## In3BN4 (P3m1, trigonal)
r2SCAN meta-GGA results
lowest optical-branch frequency at the BZ center (negative for an imaginary mode): -317.0 cm⁻¹

## Al4Se3S (P3m1, trigonal)
PBE+D3(BJ) results
lowest optical-branch frequency at the BZ center (negative for an imaginary mode): 23.12 cm⁻¹